Sr2LaRhO6 (space group P21/c)
functional: r2SCAN meta-GGA
magnetic moment at the Rh site: 0.97 Bohr magnetons